According to r2SCAN+rVV10, the (0001) surface plane of Na2ZrCl6 (R-3) has a semilocal EA of 4.27 eV and a VBM depth below vacuum (semi-local functional) of 8.29 eV.
According to DFT (r2SCAN), Pd3Te4 (P-3m1) has a ρ of 8.53 g/cm^3, an energy relative to competing phases of 22 meV per atom, an E_coh per atom of 3.39 eV per atom and a DOS at E_F of 0.49 per eV per atom.
At the a learned potential (on structures that it relaxed and DFT didn't) level, CaAl2O4-II (ion: He, by: interstitial, directions: 1) shows an E_m (He_i, lowest-barrier path, MLIP) of 0.65 eV.
According to DFT (r2SCAN), a neutral missing Si atom (v_Si) in Mn2SiS4 olivine has a total magnetic moment change ΔM upon vacancy formation of 3.22 μB.
At the r2SCAN+U level, GeV3O9 (P4/ncc) shows a ρ of 3.37 g/cm^3 and an energy relative to competing phases of 35 meV per atom.
According to DFT (r2SCAN), VO (Pmmn) has a magnetic moment per atom of 0.00 μB per atom.
According to RPBE, the (100) surface plane of spinel MnFe2O4 has a RPBE adsorption energy of H of -0.90 eV.
According to the study of a defect in HSE06 (with r2SCAN+rVV10's lattice and size correction), vanadium substituting for Sr in Sr2OCl2 (Ibam) has a HSE06 donor ionization energy of 1.75 eV, a HSE06 defect acceptor level above the VBM of 4.94 eV and a HSE06-calculated depth ΔE of the deepest defect level from the closer of E_c and E_v of 1.75 eV.
According to r2SCAN+rVV10, BaSnF6 (R-3) has a rigidity modulus of 29 GPa and a tensile modulus of 74 GPa.
At the DFT (r2SCAN) level, KLiMgTe2 (P2/m) shows a magnetic moment per atom of 0.00 μB per atom.
At the r2SCAN+rVV10, against HSE06's band edges level, Sc on Ti's site in Pb2Ti3O8 (C2/m) shows a depth of the donor charge transition level from the CBM of 2.60 eV, an acceptor ionisation energy (E_A − E_V) of 0.22 eV and an energy separation between the deepest defect level and the nearest band edge of 0.22 eV.
According to DFT (r2SCAN), ScHf5N3 (C2/m) (remark: 50% if the elements aren't told apart) has an area fraction of the dominant facet family in the Wulff shape of 23 %.
At the DFT (r2SCAN) level, FeB-type LaCu shows a mean atomic volume of 24.6 Å3/atom.
At the r2SCAN+rVV10 level, Na3WN3 (Cc) shows a magnetic moment per atom of 0.00 μB per atom.
At the DFT (r2SCAN) level, ZrP2 (Pnma) shows a rigidity modulus of 85 GPa and a tensile modulus of 210 GPa.
At the HSE06+D3 level, GdBiTe3 (R3m) shows an E_f of -0.91 eV per atom.